{"formula": "alpha-quartz SiO2", "case": "S substitutional on O paired with a Sn substitutional on Si, charge -1, spin 1/2, about C1 symmetry, nucleus: O with 1 Si at 1.57 Å and 1 Sn at 2.00 Å, 2.0 Å from the atom with the most spin", "xc": "DD-PBE0 on HSE06 geometries", "isotropic ¹⁷O hyperfine coupling a [MHz]": -13.8, "axial ¹⁷O hyperfine coupling b (A∥ = a + 2b) [MHz]": -1.43, "quadrupole coupling eQVzz/h of ¹⁷O [MHz]": -5.11, "net spin on the atom (in its Voronoi cell) [electrons]": 0.007}
{"formula": "reconstruction of clean monoclinic HfO2(001) in which 2 Cl were then put in place of O at 5.7 per nm²", "case": "recoil ejection of HfCl2 from the surface, 3.963 eV recoil of HfCl2 as a whole along the outward surface normal, 1 Hf-O and 2 Hf-Cl bonds to the surface, Hf 1.98 Å below the highest atom, 1.06 nm² cell, 0 K, single trajectory, departing fragment = kicked atoms plus any ligands still attached, minus any atoms that broke away", "xc": "r2SCAN molecular dynamics", "remark": "may be off, as the trajectory didn't conserve energy well", "magnetic moment within the departing fragment's atomic spheres (at 32.04 fs) [μB]": 0.00, "magnetic moment within the departing fragment's atomic spheres (at 77.04 fs) [μB]": 0.00, "magnetic moment within the departing fragment's atomic spheres (at 155.04 fs) [μB]": 0.00, "magnetic moment within the departing fragment's atomic spheres (at 248.04 fs) [μB]": 0.00, "magnetic moment within the departing fragment's atomic spheres (at 353.03 fs) [μB]": 0.00, "magnetic moment within the departing fragment's atomic spheres (at 485.03 fs) [μB]": 0.00}
{"formula": "germanium (100)-(2×1) surface passivated with one OH and one H per dimer, OH groups in a line on one side of the dimer row", "case": "reaction O-H* + ZrCp(NMe2)3 → O-Zr(C5H5)(NMe2)2* + HNMe2 (first ligand exchange), surface supercell of 1.28 nm²", "xc": "r2SCAN+rVV10", "zero-point correction to the adsorption energy before reaction [eV]": 0.03, "zero-point correction to the reaction energy (from the separated reactants to the separated products) [eV]": 0.03}